Calculated properties

We ran HSEsol on an ultrathin sheet of MoAsBr (remark: doubtful) and found that its VBM depth below vacuum is 6.49 eV.
We ran PBEsol on Nb2Zr2Sr3O12 (R-3m, #166) and found that its formation energy is -3.15 eV per atom.
We ran LDA on MoNi3 (Pmmn) and found that its D(E) averaged from about 0.2 eV below to about 0.2 eV above EF is 0.748 states/eV per atom.
When the (001) face of Ni2GeSi (P21, #4) (9.2 Å slab) is calculated with PBE, the D(E) averaged from about 0.2 eV below to about 0.2 eV above EF is 0.313 states/eV per atom.
When Al4InY3O12 (R3, #146) is calculated with PBEsol, the volume per atom is 11.1 Å³/atom.
We ran LDA on a (110) film of CuZnO2 (about 8 Å thick ({110} on the underlying tetragonal axes)) (remark: doubtful: the gap is so narrow that the bands may be crossed or inverted) and found that its theoretical direct band gap is 0.158 eV.
We ran PBE on a silver-for-gold substitution (AgAu) in Heusler InAu2Lu (sublattice concentration 1/16) and found that its substitution energy is 0.59 eV.
We ran PBE on the (110) surface of CsCl-type RuSi (Pm-3m) (6.2 Å film) and found that its D(E) averaged from about 0.2 eV below to about 0.2 eV above EF is 0.545 states/eV per atom.
When an ultrathin sheet of GeCrTe3 (R-3, #148) (2-layer) is calculated with r2SCAN+D3(BJ), the conduction band minimum below the vacuum level is 4.55 eV.
We ran rSCAN on a chlorine-for-tellurium substitution (ClTe) in a sheet of CuTe (Cl doping level: 25%) (remark: doubtful) and found that its WF is 5.15 eV.
We ran r2SCAN+SOC on Si3CGe2 (Cm, #8) and found that its D(E) averaged from about 0.4 eV below to about 0.4 eV above EF is 0.068 states/eV per atom.
We ran PBE on a (110)-oriented film of Al2NiRu (thickness ≈ 10 Å, Ge substituted for the outermost Al) and found that its WF is 4.76 eV.
When the (001) surface of rock-salt LuBi (Fm-3m) (15.6 Å film) is calculated with PBE, the D(E) averaged from about 0.2 eV below to about 0.2 eV above EF is 0.134 states/eV per atom.
When the (11-20) face of Al2NP (P3m1, #156) (5.2 Å slab) is calculated with PBEsol, the theoretical direct band gap is 1.578 eV.
We ran PBEsol on a tellurium-for-arsenic substitution (TeAs) (site 2 of 3) in GaIn3SbAs3 (Pmm2, #25) (16.7% Te doping, +1% biaxial strain in the (001) plane ({001} in the parent tetragonal cell)) and found that its a-axis length is 4.340 angstrom, its lattice parameter b is 4.367 angstrom, its c-axis lattice parameter is 12.39 angstrom, its ⟨d⟩ from the doped site to its 4 NNs is 2.812 angstrom and its change in average atomic volume is 2.976 %.
We ran SevenNet-0+D3(BJ) (machine-learned potential) on an ultrathin sheet of AlGaO3 (R3m, #160) (2-layer) (remark: doubtful: the reference from which the result counts may be unsound) and found that its cleaving energy is 1.05 J m⁻².